Calculated properties

Calculations on LiScSn<sub>2</sub>O<sub>6</sub> [R3] (-1.2% [0001] uniaxial strain) with LDA yield a calculated direct gap E<sub>g</sub>,dir of 2.971 eV.